rev-vdW-DF2 run on reaction Ru(cymene)(chd)* + O* → Ru(cyclo[C(CH(CH2)(CH3))CHCHC(CH3)CHCH])(chd)* + OH* on Ru(10-15), chd: 1,3-cyclohexadiene, cymene: p-cymene (remark: close to its periodic image, so may depend on the cell's size; the barrier may be far too high, as the path may not begin at the reactant's lowest pose) finished: TS C···H distance (bond cleavage) = 1.39 Å, TS H···O distance (bond formation) = 1.24 Å, abs(ν_imag) at the TS, rigid slab = 1491 cm-1, net charge on the adsorbate at the saddle point (Bader partitioning) = -1.35 e, change in forward activation energy on including zero-point energy = -0.21 eV